DFT results

According to DFT (r2SCAN), YMnGe (P4/nmm) (remark: doubtful) has a VRH shear modulus G of 62.74 GPa, an E_Hill of 150.7 GPa, a single-crystal elastic constant C11 of 153.0 GPa, a single-crystal elastic constant C12 of 61.84 GPa, a single-crystal elastic constant C13 of 40.21 GPa and a single-crystal elastic constant C33 of 166.6 GPa.
According to HSEsol, hexagonal Mn4NiAuN2 (P-6m2) has an average DOS within approximately ±0.2 eV of the Fermi level of 0.352 states/eV per atom, a spin polarization P close to the Fermi level of -23.00 % and a maximum site-projected spin moment of 3.020 Bohr magnetons.
At the DFT (PBEsol) level, a neutral Zn vacancy (V_Zn) in orthorhombic BeZnS2 (Pna21) (32-atom supercell) (remark: doubtful: the moment doesn't fit the electron count, so bands are partly filled on this k-mesh) shows a net spin magnetic moment per cell of 1.567 Bohr magnetons and a maximum site-projected spin moment of 0.164 Bohr magnetons.
At the DFT (r2SCAN) level, a (10-10)-oriented rhombohedral Ru5Co surface (R32) (4.0 Å thick film) shows an avg. NN distance rNN of 2.460 angstrom, a slab thickness between the outermost nuclei of 2.570 angstrom and a shortest interatomic distance of 2.403 angstrom.
According to PET-OMat-S (machine-learned potential), orthorhombic HfZrMoGe2 (Cmmm) has an average volume per atom of 17.8 Å³/atom.
According to DFT (r2SCAN), tetragonal NbV5Ni2 (P-4m2) has an average volume per atom of 13.1 Å³/atom.
According to DFT (PBEsol), a (100)-oriented monoclinic Na3VBr6 surface (C2) (6.7 Å thick film) has a magnetization M of 0.20 μB per atom.
At the hybrid DFT (HSE06) level, a Fe substitutional on Ta (Fe_Ta) in cubic tantalum monocarbide (1/16 substitution) (remark: doubtful) shows a net spin magnetic moment per cell of 4.19 Bohr magnetons.
At the r2SCAN+SOC level, tetragonal Fe8Pt (I4/mmm) shows an average DOS within approximately ±0.2 eV of the Fermi level of 0.433 states/eV per atom, a maximum site-projected spin moment of 2.779 Bohr magnetons and a maximum absolute site-resolved orbital moment m_orb of 0.090 Bohr magnetons.
At the DFT (PBEsol) level, a (100)-oriented tetragonal Hf2Ge surface (I4/mcm) (13.1 Å thick film) shows an electron work function of 3.12 eV.
According to r2SCAN+D3(BJ), an As substitutional on Te (As_Te) (site 1 of 2) in trigonal Zr3SSe3Te2 (P3m1) (1/8 substitution) has an energy of substitution of 1.12 eV.
According to hybrid DFT (HSE06), Ca2LaGa6 (P6/mmm) has an average DOS within approximately ±0.2 eV of the Fermi level of 0.396 states/eV per atom.
At the DFT (r2SCAN) level, a neutral Ga antisite on the In site (Ga_In) (site 1 of 3) in triclinic ordered In0.6Ga0.4P0.8Sb0.2 (P1) (40-atom supercell) shows a mean outward displacement of first-shell atoms from the defect site of -0.147 angstrom and a max. displacement of host atoms of 0.156 angstrom.
According to EAM (force field), monoclinic Co3Cu5 (P2/m) has an incompressibility of 126 GPa.
At the EAM (force field) level, Pt2Cu3Al2 (R3m) (remark: doubtful: it relaxed to a cell whose proportions differ from the given one's by over 8%) shows an incompressibility of 131 GPa.
According to AM05, the (110) surface of Y3RhPd2InSn2 (Amm2) (5.3 Å film) has an average DOS within approximately ±0.2 eV of the Fermi level of 0.800 states/eV per atom.